Simulation summary

| Crystal | Symmetry | Theory | Result |
|---|---|---|---|
| Sn3CoMg | C2/m | r2SCAN meta-GGA | absorption of a small sphere in water (400 to 700 nm) 9.1 μm²/μm³; absorption of a small sphere in water (700 to 1350 nm) 3.7 μm²/μm³ |
| AlZn6PtBa2 | R-3m | r2SCAN meta-GGA | nearest neighbours (Pt–Zn) 2.46 Å; nearest neighbours (Zn–Al) 2.60 Å; nearest neighbours (Ba–Zn) 3.46 Å |